| compound | space group | functional | result |
|---|---|---|---|
| La<sub>2</sub>NiO<sub>6</sub>Rh | P2<sub>1</sub>/c | hybrid DFT (HSE06) | volume 12.2 Å³/atom |
| LaOSbSe<sub>2</sub> | P-42m | DFT (r2SCAN) | energy of formation -1.86 eV/atom |